DFT results

Compound	Space group	Method	Surface energy of the lowest termination of the easiest face [J/m²]	Work function of the lowest termination of the easiest face [eV]
thallium tin niobium sulfide (TlSnNb2S4)	P-3m1	r2SCAN+rVV10	0.22	6.12